According to r²SCAN+rVV10, the reaction [C2H5O]* + Ru(tmm)(CO)3 → [C2H5O]Ru(tmm)(CO)2* + CO (Ru(tmm)(CO)3 = tricarbonyl(trimethylenemethane)ruthenium) at a full inhibitor layer of ethanol (bound by EtOH + OH* → C2H5O* + H2O; 3.4 per nm²) on model native oxide of Mo: a-MoO₃, 4.1 OH nm⁻² (in-plane cell area 1.46 nm²) (remark: not checked against measurements; a structure isn't fully relaxed; one patch of a glass that a learned potential made) has a reaction energy (from the separated reactants to the adsorbed products) of 1.14 eV.